| Compound | Case | Functional | Remark | Intrinsic-atomic-orbital (IAO) charge of P (ground state) [e] |
|---|---|---|---|---|
| SiO2/4H-SiC (polar faces, model 3) | added P atom (bonded to 3 C at 1.89 to 1.92 Å; 0.5 Å into the 4H-SiC from the interface at the Si face (0001) of 4H-SiC) at a Si dangling bond (backed by three C) with P in place of the Si (charge 0; 0.5 Å into the 4H-SiC from the interface at the Si face (0001) of 4H-SiC) in a stack | hybrid DFT (HSE06) | one small model of the interface | 0.53 |